DFT results

CoCu (Pm-3m, cubic) | DFT-LDA | formation energy 0.27 eV/atom
hcp Hf | r2SCAN meta-GGA | density of states within about 0.2 eV of the Fermi level 0.662 states/eV per atom | mean Fermi velocity 4.639 10⁵ m/s | energy relative to the R-3m structure -36.10 meV/atom
MnAgCuAl (F-43m, cubic), +2% equibiaxial strain in (001) | HSE06 hybrid DFT | net magnetic moment 1.05 μB/atom
MnZnGa4O8 (F-43m, cubic), +2% biaxial (111) strain at constant perpendicular cell length | GGA-PBEsol | mean electron effective mass 0.18 m_e
ScZr2Ag3Al3 (Amm2, orthorhombic) | r2SCAN meta-GGA | volume 18.7 Å³/atom
ZrNb2MoB4 (R-3m), on the lattice of ZrNb2MoC4 | GGA-PBEsol | density of states within about 0.2 eV of the Fermi level 0.244 states/eV per atom
Sc3SnO2 (P6_3/mmc, hexagonal), +1.5% shear deformation between [0001] and [1-100] | r2SCAN+SOC | density of states within about 0.4 eV of the Fermi level 0.460 states/eV per atom
Mg6Te5Se (C2/m, monoclinic) | BLYP (remark: doubtful: it includes the strain energy of another functional's geometry) | formation energy -0.92 eV/atom
Sc2Se2Te (Immm, orthorhombic), +1% biaxial (001) strain at constant perpendicular cell length | mBJ | calculated band gap 1.31 eV
NaScTe2 (R-3m, rhombohedral) | HSE06 hybrid DFT | formation energy -1.40 eV/atom
Mo3Mn2 (P4/mmm, tetragonal) | r2SCAN meta-GGA (remark: doubtful) | volume 14.6 Å³/atom
Co3Pt5 (P4/mmm, tetragonal) | GGA-PBEsol (remark: without LO-TO splitting) | highest zone-center phonon frequency 264 cm-1